| crystal | symmetry | functional | calculated electronic band gap [eV] |
|---|---|---|---|
| Ra2LuBiO6 | Fm-3m | hybrid DFT (HSE06) | 3.3 |